Computed values

underdense amorphous InGaZnO4 of density 5.24 g/cm³, In atom (bonded to 5 O; 3.96 Å from the defect) at interstitial H (charge +1; as a hydroxyl; nearest metals Zn at 2.4 Å, Zn at 2.4 Å, In at 2.7 Å, In at 2.7 Å and In at 2.7 Å) by r²SCAN (remark: not checked against measurements; a learned potential made the glass; without the cell's charged background, about 0.2 eV higher per unit of positive charge; with the core hole its sign may differ) → initial-state In 1s binding energy relative to the average for indium in the defect-free film 0.16 eV, ΔE_B(In 1s, initial state) with respect to the same site in the defect-free cell 0.09 eV